Simulation summary

When TaCo2Al (Fm-3m) (+2% biaxial strain in the (110) plane, other dimensions held) is calculated with MACE-MPA-0 (machine-learned potential), the strain-induced change in total energy is 16.18 meV atom⁻¹ and the half-trace of the in-plane stress tensor (compression negative) is 9.418 GPa.